Computed values

We ran RPBE on an ordered alloy formed by replacing 1 out of every 8 Ti atoms with Nb in TiN (No. 225) (neutral Ti7NbN8 cell of symmetry Fm-3m, in tension along [100], other stresses relaxed) (remark: not checked against measurements; earlier instabilities weren't tested; the pure host has one before its peak; too small to tell from the k-mesh's error) and found that its change in the ideal tensile strength from the pure host's is -0.2 %.